Simulation summary

Task: estimate the r²SCAN result for YAuGa in P-6m2, No. 187.
Answer: electrons per atom (filled shells, Y 4d) 2.1, band centre from the Fermi level (filled shells, Y 4d) -2.68 eV, electrons per atom (filled shells, Au 5d) 9.5, band centre from the Fermi level (filled shells, Au 5d) -5.16 eV, electrons per atom (filled shells, Ga 4s) 1.2 and band centre from the Fermi level (filled shells, Ga 4s) -6.66 eV

Task: estimate the r2SCAN+U result for TiWO4 in Cmmm.
Answer: mean electron effective mass 1.00 m_e

Task: estimate the r²SCAN result for BiF4 in I4_1/amd, No. 141.
Answer: mean Bader charge (Bi) 2.61 e and mean Bader charge (F) -0.65 e

Q: What does r2SCAN+U give for Fr2NaVF6 in C2/m, No. 12?
A: The distance to the next valence band of its spin is 0.02 eV.

Q: What does r²SCAN give for Hf2TaRu5B2 in P4/mbm, No. 127?
A: The nearest neighbours (Ru–B) is 2.21 Å, the nearest neighbours (Ta–Ru) is 2.65 Å and the nearest neighbours (Hf–B) is 2.70 Å.

Task: estimate the r²SCAN result for V5CrMn4 in P4/mmm, No. 123.
Answer: magnetisation 0.11 T and spin polarisation at Fermi level -22 %

Q: What does r2SCAN+rVV10 give for C14H14BrNO4 in P2_1, No. 4?
A: The field gradient Vzz (N) is -3.21 ×10²¹ V/m², the field gradient's asymmetry (N) is 0.11, the quadrupole coupling size (N) is 1.59 MHz, the highest NQR line (N) is 1.23 MHz, the field gradient Vzz (Br) is 74.4 ×10²¹ V/m² and the field gradient's asymmetry (Br) is 0.10.

Task: estimate the r²SCAN result for Ca4MgPd3 in I4/mcm, No. 140.
Answer: absorption of a small sphere in water (400 to 700 nm) 34 μm²/μm³ and absorption of a small sphere in water (700 to 1350 nm) 5.7 μm²/μm³

Q: What does r²SCAN give for BaCaPt10 in Pmmm, No. 47?
A: The states at the Fermi level is 0.54 per eV per atom.

Task: estimate the r²SCAN result for Hf3Ru3Ge2Si in P-62m, No. 189.
Answer: elastic constant (C11) 352 GPa, elastic constant (C12) 134 GPa, elastic constant (C13) 144 GPa, elastic constant (C33) 307 GPa and elastic constant (C44) 121 GPa

Q: What does r²SCAN give for Hf2MnFe3 in R-3m, No. 166?
A: The nearest neighbours (Fe–Fe) is 2.48 Å, the nearest neighbours (Mn–Fe) is 2.51 Å and the nearest neighbours (Hf–Mn) is 2.91 Å.

Q: What does r²SCAN give for BaPd2Si in Pnma?
A: The volume is 23.2 Å³/atom.

Task: estimate the r²SCAN result for TiTa4Nb4 in I4/mmm, No. 139.
Answer: volume 17.9 Å³/atom

Q: What does r²SCAN give for CaLa2PdO6 in P21/c?
A: The mean electron effective mass is 2.50 m_e.

Q: What does r²SCAN give for Rb2GdTmO4 in P-3m1, No. 164?
A: The electron mass (in the ab plane) is 0.70 m_e and the electron mass (along c) is 0.76 m_e.

Q: What does r2SCAN + SOC give for Ga2CrVO6 in R3, No. 146?
A: The orbital moments (spins along c, Cr) is -0.024 μB, the orbital moments (spins along c, V) is -0.023 μB, the orbital moments (spins along a, Cr) is -0.025 μB and the orbital moments (spins along a, V) is -0.035 μB.